DFT results

RuSi (space group Pm-3m), dissolved Nb, rich limits set by the pure elements or spontaneous vacancies, ignoring other compounds; RPBE on r2SCAN geometries (remark: the same calculation in r2SCAN missed its lab check; may not be converged with the cell's size; this route is in doubt); Q (V_Ru mechanism, equilibrium, Ru-rich, from the most stable site): 4.22 eV; activation energy for Si-vacancy-mediated diffusion at equilibrium under Ru-rich conditions, referenced to the most stable site: 3.39 eV; activation energy for Ru-vacancy-mediated diffusion at equilibrium under Si-rich conditions, referenced to the most stable site: 3.74 eV; Q (V_Si mechanism, equilibrium, Si-rich, from the most stable site): 4.79 eV